Simulation summary

[r2SCAN+rVV10] orthorhombic HgAuUTe3 in Cmcm, no. 63: free-carrier plasma frequency = 1.97 eV, root-mean-square Fermi velocity = 3.84 ×10⁵ m/s, product of resistivity and mean free path = 52.6 ×10⁻¹⁶ Ω m², plasma frequency along the direction where it is lowest = 1.07 eV, largest intraband plasma frequency = 3.04 eV, ρλ product along the best axis = 23.1 ×10⁻¹⁶ Ω m²
[r²SCAN] monoclinic RuRhPt6 in C2/m, no. 12: free-carrier plasma frequency = 5.22 eV, root-mean-square Fermi velocity = 3.42 ×10⁵ m/s, product of resistivity and mean free path = 7.08 ×10⁻¹⁶ Ω m², plasma frequency along the direction where it is lowest = 4.90 eV, largest intraband plasma frequency = 5.42 eV, ρλ product along the best axis = 6.65 ×10⁻¹⁶ Ω m²
[r2SCAN+rVV10] monoclinic La8Sb4Te3 in C2/m, no. 12: free-carrier plasma frequency = 2.45 eV, root-mean-square Fermi velocity = 3.76 ×10⁵ m/s, product of resistivity and mean free path = 35.1 ×10⁻¹⁶ Ω m², plasma frequency along the direction where it is lowest = 2.32 eV, largest intraband plasma frequency = 2.57 eV, ρλ product along the best axis = 32.9 ×10⁻¹⁶ Ω m²
[r²SCAN] tetragonal NiRhSn in P4/nmm, no. 129: free-carrier plasma frequency = 4.37 eV, root-mean-square Fermi velocity = 3.93 ×10⁵ m/s, product of resistivity and mean free path = 11.0 ×10⁻¹⁶ Ω m², plasma frequency along the direction where it is lowest = 4.25 eV, largest intraband plasma frequency = 4.61 eV, ρλ product along the best axis = 8.88 ×10⁻¹⁶ Ω m²
[r²SCAN] tetragonal ZrTi2CuN in P4/mmm, no. 123: free-carrier plasma frequency = 2.97 eV, root-mean-square Fermi velocity = 3.21 ×10⁵ m/s, product of resistivity and mean free path = 18.9 ×10⁻¹⁶ Ω m², plasma frequency along the direction where it is lowest = 2.89 eV, largest intraband plasma frequency = 3.01 eV, ρλ product along the best axis = 17.7 ×10⁻¹⁶ Ω m²
[r²SCAN] orthorhombic ScFe10Si2 in Immm, no. 71: free-carrier plasma frequency = 3.53 eV, root-mean-square Fermi velocity = 3.32 ×10⁵ m/s, product of resistivity and mean free path = 14.9 ×10⁻¹⁶ Ω m², plasma frequency along the direction where it is lowest = 3.19 eV, largest intraband plasma frequency = 3.70 eV, ρλ product along the best axis = 13.6 ×10⁻¹⁶ Ω m²
[r²SCAN] tetragonal Hf3Pd5 in P4/mmm, no. 123: free-carrier plasma frequency = 4.33 eV, root-mean-square Fermi velocity = 5.30 ×10⁵ m/s, product of resistivity and mean free path = 14.4 ×10⁻¹⁶ Ω m², plasma frequency along the direction where it is lowest = 3.35 eV, largest intraband plasma frequency = 4.74 eV, ρλ product along the best axis = 12.0 ×10⁻¹⁶ Ω m²
[r²SCAN] hexagonal V4InGeC2 in P-6m2, no. 187: free-carrier plasma frequency = 3.39 eV, root-mean-square Fermi velocity = 3.33 ×10⁵ m/s, product of resistivity and mean free path = 15.5 ×10⁻¹⁶ Ω m², plasma frequency along the direction where it is lowest = 2.25 eV, largest intraband plasma frequency = 3.83 eV, ρλ product along the best axis = 12.4 ×10⁻¹⁶ Ω m²
[r²SCAN] monoclinic Sr3IrIn3 in C2/m, no. 12: free-carrier plasma frequency = 2.92 eV, root-mean-square Fermi velocity = 4.07 ×10⁵ m/s, product of resistivity and mean free path = 26.2 ×10⁻¹⁶ Ω m², plasma frequency along the direction where it is lowest = 1.67 eV, largest intraband plasma frequency = 4.12 eV, ρλ product along the best axis = 14.2 ×10⁻¹⁶ Ω m²
[r²SCAN] trigonal BiHfIrO6 in P-31c, no. 163: free-carrier plasma frequency = 1.08 eV, root-mean-square Fermi velocity = 1.59 ×10⁵ m/s, product of resistivity and mean free path = 71.5 ×10⁻¹⁶ Ω m², plasma frequency along the direction where it is lowest = 1.03 eV, largest intraband plasma frequency = 1.17 eV, ρλ product along the best axis = 62.9 ×10⁻¹⁶ Ω m²
[r²SCAN] YScAg in I4mm: free-carrier plasma frequency = 3.35 eV, root-mean-square Fermi velocity = 3.86 ×10⁵ m/s, product of resistivity and mean free path = 19.1 ×10⁻¹⁶ Ω m², plasma frequency along the direction where it is lowest = 1.98 eV, largest intraband plasma frequency = 3.86 eV, ρλ product along the best axis = 14.7 ×10⁻¹⁶ Ω m²
[r²SCAN] orthorhombic Ti6TaFe5 in Immm, no. 71: free-carrier plasma frequency = 3.55 eV, root-mean-square Fermi velocity = 2.95 ×10⁵ m/s, product of resistivity and mean free path = 12.8 ×10⁻¹⁶ Ω m², plasma frequency along the direction where it is lowest = 3.26 eV, largest intraband plasma frequency = 3.74 eV, ρλ product along the best axis = 11.8 ×10⁻¹⁶ Ω m²
[r²SCAN] orthorhombic La3NiN in Pnma, no. 62: free-carrier plasma frequency = 2.11 eV, root-mean-square Fermi velocity = 2.37 ×10⁵ m/s, product of resistivity and mean free path = 27.8 ×10⁻¹⁶ Ω m², plasma frequency along the direction where it is lowest = 1.74 eV, largest intraband plasma frequency = 2.30 eV, ρλ product along the best axis = 23.4 ×10⁻¹⁶ Ω m²
[r²SCAN] orthorhombic Hf2Ni2Cu in Immm, no. 71: free-carrier plasma frequency = 4.25 eV, root-mean-square Fermi velocity = 3.94 ×10⁵ m/s, product of resistivity and mean free path = 11.7 ×10⁻¹⁶ Ω m², plasma frequency along the direction where it is lowest = 2.79 eV, largest intraband plasma frequency = 5.75 eV, ρλ product along the best axis = 6.73 ×10⁻¹⁶ Ω m²
[r²SCAN] monoclinic EuRu(PO4)2 in C2/m, no. 12: free-carrier plasma frequency = 0.51 eV, root-mean-square Fermi velocity = 0.38 ×10⁵ m/s, product of resistivity and mean free path = 101 ×10⁻¹⁶ Ω m², plasma frequency along the direction where it is lowest = 0.01 eV, largest intraband plasma frequency = 0.64 eV, ρλ product along the best axis = 60.1 ×10⁻¹⁶ Ω m²
[r²SCAN] tetragonal TiCu4ZnAl2 in P4/mmm, no. 123: free-carrier plasma frequency = 4.86 eV, root-mean-square Fermi velocity = 5.49 ×10⁵ m/s, product of resistivity and mean free path = 12.6 ×10⁻¹⁶ Ω m², plasma frequency along the direction where it is lowest = 4.14 eV, largest intraband plasma frequency = 5.18 eV, ρλ product along the best axis = 11.5 ×10⁻¹⁶ Ω m²
[r²SCAN] orthorhombic Y3Ga8Al3 in Immm, no. 71: free-carrier plasma frequency = 4.22 eV, root-mean-square Fermi velocity = 7.24 ×10⁵ m/s, product of resistivity and mean free path = 21.5 ×10⁻¹⁶ Ω m², plasma frequency along the direction where it is lowest = 3.53 eV, largest intraband plasma frequency = 4.79 eV, ρλ product along the best axis = 17.4 ×10⁻¹⁶ Ω m²
[r²SCAN] monoclinic LaPt2Si2 in P2_1/c, no. 14: free-carrier plasma frequency = 3.54 eV, root-mean-square Fermi velocity = 4.90 ×10⁵ m/s, product of resistivity and mean free path = 20.0 ×10⁻¹⁶ Ω m², plasma frequency along the direction where it is lowest = 1.75 eV, largest intraband plasma frequency = 4.86 eV, ρλ product along the best axis = 11.0 ×10⁻¹⁶ Ω m²
[r²SCAN] orthorhombic Mg3In2Ga in Cmmm, no. 65: free-carrier plasma frequency = 8.88 eV, root-mean-square Fermi velocity = 13.4 ×10⁵ m/s, product of resistivity and mean free path = 8.76 ×10⁻¹⁶ Ω m², plasma frequency along the direction where it is lowest = 8.21 eV, largest intraband plasma frequency = 9.20 eV, ρλ product along the best axis = 8.23 ×10⁻¹⁶ Ω m²
[r²SCAN] tetragonal LaCr4N4 in I4/m, no. 87: free-carrier plasma frequency = 2.59 eV, root-mean-square Fermi velocity = 4.00 ×10⁵ m/s, product of resistivity and mean free path = 29.4 ×10⁻¹⁶ Ω m², plasma frequency along the direction where it is lowest = 0.80 eV, largest intraband plasma frequency = 4.34 eV, ρλ product along the best axis = 10.5 ×10⁻¹⁶ Ω m²
[r²SCAN] monoclinic BaCu3Sb2 in C2/m, no. 12: free-carrier plasma frequency = 3.04 eV, root-mean-square Fermi velocity = 5.40 ×10⁵ m/s, product of resistivity and mean free path = 30.1 ×10⁻¹⁶ Ω m², plasma frequency along the direction where it is lowest = 1.91 eV, largest intraband plasma frequency = 3.94 eV, ρλ product along the best axis = 19.0 ×10⁻¹⁶ Ω m²
[r²SCAN] La2Ni4RhGe3 in P-4m2: free-carrier plasma frequency = 3.68 eV, root-mean-square Fermi velocity = 3.28 ×10⁵ m/s, product of resistivity and mean free path = 12.5 ×10⁻¹⁶ Ω m², plasma frequency along the direction where it is lowest = 2.12 eV, largest intraband plasma frequency = 4.25 eV, ρλ product along the best axis = 9.53 ×10⁻¹⁶ Ω m²
[r²SCAN] monoclinic Y6NSe3S2 in C2/m, no. 12: free-carrier plasma frequency = 3.20 eV, root-mean-square Fermi velocity = 5.28 ×10⁵ m/s, product of resistivity and mean free path = 26.6 ×10⁻¹⁶ Ω m², plasma frequency along the direction where it is lowest = 2.27 eV, largest intraband plasma frequency = 3.59 eV, ρλ product along the best axis = 22.0 ×10⁻¹⁶ Ω m²
[r²SCAN] rhombohedral Mg13Ir3 in R-3c, no. 167: free-carrier plasma frequency = 3.04 eV, root-mean-square Fermi velocity = 3.68 ×10⁵ m/s, product of resistivity and mean free path = 21.3 ×10⁻¹⁶ Ω m², plasma frequency along the direction where it is lowest = 3.00 eV, largest intraband plasma frequency = 3.13 eV, ρλ product along the best axis = 19.7 ×10⁻¹⁶ Ω m²